DFT results

MgSc6S8 (Fm-3m)
functional: r2SCAN
formation enthalpy: -2.1 eV/atom

Sc₄ZrN₄ (#166)
functional: r2SCANh
magnetization M: 0.0 μB/atom

ScPtGe (101) surface (#62)
functional: the study of adsorption in BEEF-vdW (on RPBE's structures)
σ_BEEF-vdW(ΔE_ads(H)): 0.23 eV
σ_BEEF-vdW(ΔE_ads(S)): 0.29 eV
BEEF-vdW ensemble uncertainty in the adsorption energy difference between H and S: 0.16 eV

LaPt₂Al₂ (112) surface (#129)
functional: r2SCAN
E_surf: 1.2 J/m²

Pd₅AgSi (#123)
functional: r2SCAN+rVV10
magnetization M: 0.0 μB/atom

tantalum tetratelluride (#124)
functional: r2SCAN
density ρ: 7.59 g/cm^3
energy relative to competing phases: 18 meV/atom
cohesive energy: 3.68 eV/atom
N(EF): 0.27 per eV per atom

Gd₃Pt₄Zn₄ (#71), neutral zinc vacancy (V_Zn)
functional: r2SCAN
change in net magnetic moment per vacancy: -0.07 μ_B

BiCoC₃O₃ (#141), palladium replacing cobalt (Pd_Co)
functional: the study of a defect (r2SCAN+rVV10, along one configuration coordinate)
full width at half-maximum (FWHM) of the defect-related PL band at 300 K: 0.36 eV
defect Huang-Rhys factor S: 5.4

Ag₃NSeO₃ (#161)
functional: DD-r2SCANH with spin-orbit coupling
theoretical E_gap: 2.3 eV

LiAg23S8F8 (P1)
functional: r2SCAN
formation enthalpy: -0.6 eV/atom

YNi₄Zn₈ (#139)
functional: r2SCAN
modulus of rigidity (G): 52 GPa
modulus of elasticity: 137 GPa

In₂Ti₂O₇ (#12)
functional: r2SCAN
density ρ: 4.82 g/cm^3
energy relative to competing phases: 33 meV/atom
cohesive energy: 5.72 eV/atom

Cu₂InBSe₄ (#121)
functional: r2SCAN
density ρ: 5.80 g/cm^3
energy relative to competing phases: 46 meV/atom
cohesive energy: 3.66 eV/atom

TiBi (#129)
functional: rev-vdW-DF2
magnetization M: 0.0 μB/atom

Sc₂Ir₂Al (001) surface (#71)
functional: r2SCAN
remark: on (001), C next to Sc, H to Ir and Sc
dissociation barrier of adsorbed CH₄ (r2SCAN): 1.01 eV
r2SCAN activation energy for CH₄ dissociation from the gas phase: 0.836 eV
CH₄ dissociation TS energy (r2SCAN): 0.84 eV

Ca₂₄Mg₇ScO₃₂ (#69)
functional: r2SCAN0
density ρ: 3.49 g/cm^3
energy relative to competing phases: 109 meV/atom